DFT results

According to HSE06 on r2SCAN geometries, an O atom (bonded to 2 In and 2 Ga at 1.97 to 2.22 Å) in non-crystalline InGaZnO4 (undefected host, quenched structure no. 8) (remark: such values missed their lab check; a learned potential made the glass) has a ¹⁷O C_Q of 2.11 MHz.